Computed values

Within LAK + Boltzmann transport with a constant mean free path, Ga$_{4}$Cr (Im$\bar{3}$m) (r2SCAN structure) (remark: not checked against measurements) is found to have a transverse orbital magnetoresistance Δρ/ρ (averaged over three axes, with field times mean free path at 100 T nm) of 3.0 %, a transverse orbital magnetoresistance Δρ/ρ (averaged over three axes, with field times mean free path at 1000 T nm) of 140 %, a longitudinal orbital magnetoresistance Δρ/ρ (averaged over three axes, with field times mean free path at 100 T nm) of 0.98 % and a longitudinal orbital magnetoresistance Δρ/ρ (averaged over three axes, with field times mean free path at 1000 T nm) of 12 %.
1T-RhTe2 (P-3m1) (r2SCAN structure) was studied in r2SCAN + SOC + Boltzmann transport with a constant mean free path (remark: not checked against measurements; without dispersion, so weakly bound layers or chains may lie too far apart), where its transverse orbital magnetoresistance Δρ/ρ (averaged over three axes, with field times mean free path at 100 T nm) equals 0.51 %, its transverse orbital magnetoresistance Δρ/ρ (averaged over three axes, with field times mean free path at 1000 T nm) equals 21 %, its longitudinal orbital magnetoresistance Δρ/ρ (averaged over three axes, with field times mean free path at 100 T nm) equals 0.46 % and its longitudinal orbital magnetoresistance Δρ/ρ (averaged over three axes, with field times mean free path at 1000 T nm) equals 22 %.
Within r2SCAN + Boltzmann transport with a constant mean free path, Sr3Al2Ge2 (Immm) (r2SCAN structure, axes a < b < c) (remark: not checked against measurements) is found to have a transverse orbital magnetoresistance Δρ/ρ (averaged over three axes, with field times mean free path at 100 T nm) of 0.51 %, a transverse orbital magnetoresistance Δρ/ρ (averaged over three axes, with field times mean free path at 1000 T nm) of 29 %, a longitudinal orbital magnetoresistance Δρ/ρ (averaged over three axes, with field times mean free path at 100 T nm) of 0.19 % and a longitudinal orbital magnetoresistance Δρ/ρ (averaged over three axes, with field times mean free path at 1000 T nm) of 8.4 %.
Zr5Sb3S (P63/mcm) (r2SCAN structure) was studied in r2SCAN + SOC + Boltzmann transport with a constant mean free path (remark: not checked against measurements), where its transverse orbital magnetoresistance Δρ/ρ (averaged over three axes, with field times mean free path at 100 T nm) equals 4.5 %, its transverse orbital magnetoresistance Δρ/ρ (averaged over three axes, with field times mean free path at 1000 T nm) equals 90 %, its longitudinal orbital magnetoresistance Δρ/ρ (averaged over three axes, with field times mean free path at 100 T nm) equals 1.8 % and its longitudinal orbital magnetoresistance Δρ/ρ (averaged over three axes, with field times mean free path at 1000 T nm) equals 23 %.